Simulation summary

formula  symmetry  system  functional  remark  result
H-covered Si(001)-2×1 with rebonded SB steps  -  reaction BH3(g) + H* → BH2* + H2(g) (exchange with a surface group; the two bonds swap partners) at a surface Si atom that is rebonded to a step, 4.73 nm² cell  ωB97M-V//r2SCAN+rVV10  not checked against measurements; other bonds change too  reaction energy (from the separated reactants to the separated products) -0.54 eV; reaction energy (from the separated reactants to the adsorbed products, before desorption) -0.62 eV; desorption energy of the gaseous product 0.07 eV
theta-Al2O3  C2/m  vacancy of O, charge -1, spin 1/2, on the O site with 3 Al at a mean 1.79 Å, about Cs symmetry, nucleus: O with 3 Al at 1.75 to 1.87 Å, 5.73 Å from the atom with the most spin  DD-PBE0 on HSE06 geometries  -  isotropic ¹⁷O hyperfine coupling a -16.4 MHz; axial ¹⁷O hyperfine coupling b (A∥ = a + 2b) -1.97 MHz; quadrupole coupling eQVzz/h of ¹⁷O 3.40 MHz; net spin on the atom (in its Voronoi cell) 0.028 electrons
one Pt atom on free-standing monolayer h-BN with a single N vacancy  -  where it lands from above  r2SCAN+rVV10  -  Bader charge of Pt -1.25 e; Hirshfeld moment of Pt 0.64 μB; net spin moment 1 μB; shortest Pt-B distance 2.00 Å
amorphous SiO₂ with 4.1 OH/nm²  -  reaction O-H* + Ru(dmpd)2 → O-Ru(dmpd)* + Hdmpd (Ru(dmpd)2 = bis(2,4-dimethylpentadienyl)ruthenium), 1.45 nm² supercell, gas pressure 10 Pa  transition-state theory on ωB97M-V//r2SCAN+rVV10  r2SCAN+rVV10 missed its lab check on sticking probabilities; a higher saddle may lie on the way; a lower path may exist; one patch of a glass that a learned potential made; the saddle may be that of another motion; the slab has a lower form  log10 of the net rate per site in s⁻¹, ignoring competing reactions (150 °C) -6.1; log10 of the net rate per site in s⁻¹, ignoring competing reactions (250 °C) -3.8; log10 of the net rate per site in s⁻¹, ignoring competing reactions (350 °C) -3.4; log10 of the net rate per site in s⁻¹, ignoring competing reactions (450 °C) -3.1